crystal  space group  case  theory  remark  result
cubic PtAl  P2₁3  isolated 1.69 nm thick (111) slab, asymmetric slab of 24 atomic layers, Pt-terminated top surface cut 0.87 Å above the next Al layer, T = 300 K, transport along [12̄1]  PBEsol on rescaled r²SCAN geometries  not checked against measurements  Sharvin conductance per width GSh/W at a Fermi-level offset of -0.2 eV 4.55 G₀/nm; Sharvin conductance per width GSh/W at a Fermi-level offset of -0.1 eV 5.24 G₀/nm; Sharvin conductance per width GSh/W at a Fermi-level offset of +0.1 eV 4.05 G₀/nm; Sharvin conductance per width GSh/W at a Fermi-level offset of +0.2 eV 3.77 G₀/nm
the gas-phase dissociative electron attachment e⁻ + SiCl2BrI → SiCl2I + Br⁻  -  -  PBE0-D3(BJ)//ωB97X-D3(BJ)  not checked against measurements  thermodynamic threshold (T = 0 K) 0.45 eV